Calculated properties

Q: What does MS-B86bl give for a neutral V_Zn center (site 1 of 4) in Zn4Cd2SeTe5 [P1] (24-atom cell, chemical potentials of the pure elements) (remark: doubtful: it includes the strain energy of another functional's geometry)?
A: The formation energy E_f is 2.22 eV.

Task: estimate the r²SCAN+SOC result for a neutral Ag-on-Sc antisite in ScPdAuAg [I-4m2] (32-atom cell, from the pure elements) (remark: doubtful: it includes the strain energy of another functional's geometry).
Answer: formation energy E_f 2.06 eV

Q: What does DFT-LDA give for a neutral Ge vacancy (site 6 of 8) in SnGe8Si3 [Cm] (24-atom cell, from the pure elements) (remark: doubtful: it includes the strain energy of another functional's geometry)?
A: The formation energy E_f is 2.38 eV.

Task: estimate the r2SCAN meta-GGA result for a neutral In_Sc center (site 3 of 3) in Al4InSc3N8 [Cm] (32-atom cell, chemical potentials of the pure elements).
Answer: formation energy E_f 4.93 eV

Q: What does MS0 give for a neutral C_i center in Ga2Nb5Sb [I4/mcm] (32-atom cell, chemical potentials of the pure elements) (remark: doubtful: it includes the strain energy of another functional's geometry)?
A: The formation energy E_f is 0.64 eV.

Task: estimate the r²SCAN+D3(BJ)-ATM result for a neutral Cd vacancy in CsRbCdHgSb2 [P3m1] (24-atom cell, from the pure elements) (remark: doubtful: it includes the strain energy of another functional's geometry).
Answer: formation energy E_f 1.73 eV

Q: What does r²SCAN+SOC give for a neutral V_Ge center (site 1 of 3) in NiPtPd4Ge3 [P1] (27-atom cell, chemical potentials of the pure elements) (remark: doubtful: it includes the strain energy of another functional's geometry)?
A: The formation energy E_f is 2.29 eV.

Q: What does N12 give for a neutral Te_i center in ZnHgTe2 [C222] (24-atom cell, chemical potentials of the pure elements) (remark: doubtful: it includes the strain energy of another functional's geometry)?
A: The formation energy E_f is 1.88 eV.